With TASK, we obtain for Cu2ZnGaSi2P3S3 [P31] a calculated min. direct gap minus Eg (TASK mGGA) of 0.34 eV.
Calculations on Ag3HgVO4 (silver mercury vanadium oxide) [P1] with TASK yield a calculated min. direct gap minus Eg (TASK mGGA) of 0.24 eV.
Calculations on YSbSe3 [Pnma] with TASK yield a calculated min. direct gap minus Eg (TASK mGGA) of 0.00 eV.
With TASK, we obtain for ZnHfN2 (zinc hafnium nitride) [Pna21] a calculated min. direct gap minus Eg (TASK mGGA) of 0.56 eV.
With TASK, we obtain for ZnBe5O6 (zinc beryllium oxide) [P31m] a calculated min. direct gap minus Eg (TASK mGGA) of 0.06 eV.
With TASK, we obtain for AlSnF5 (aluminum tin fluoride) [P21] a calculated min. direct gap minus Eg (TASK mGGA) of 0.03 eV.
Calculations on GaIn2LiAs2Se2 [P-4m2] with TASK yield a calculated min. direct gap minus Eg (TASK mGGA) of 0.00 eV.
With TASK, we obtain for Ca2Ga2O5 (calcium gallium oxide) [Ima2] a calculated min. direct gap minus Eg (TASK mGGA) of 0.00 eV.